Calculated properties

AlGaCl4 (001) surface (space group P2_1/c, monoclinic), film thickness 14.1 Å by HSE12 → computed E_g (direct) 5.660 eV
In3Mg4 (110) surface (space group Immm, orthorhombic), film thickness 7.8 Å by MGGAC (remark: doubtful) → DOS within ~0.2 eV of E_F 0.316 states/eV per atom
Nb2Ti2ZrN5 (space group I4mm, tetragonal) by r²SCAN+D3(BJ) → computed band-gap energy 0.00 eV
MnKF3 (space group I4/mcm, tetragonal), Cu at the Mn position (CuMn), 1 of 8 replaced by DFT (r2SCAN) → net magnetic moment of the simulation cell (spin only) 4 Bohr magnetons, highest spin magnetic moment among all atomic sites 4.365 Bohr magnetons
Ru2SrGe2 (100) surface (space group I4/mmm, tetragonal), film thickness 8.6 Å by DFT (r2SCAN) → workfunction 4.01 eV
AlGaSb2 (space group C222, orthorhombic) by r²SCAN+SOC (remark: doubtful: it includes the strain energy of another functional's geometry) → formation energy per atom 0.08 eV atom⁻¹
Ni8Nb, (100) slab, ~11 Å thick ({110} of the parent cubic lattice) by hybrid DFT (HSE06) (remark: doubtful) → workfunction 4.37 eV
PtCoSi (space group F-43m, cubic) by hybrid DFT (HSE06) → DOS within ~0.4 eV of E_F 0.307 states/eV per atom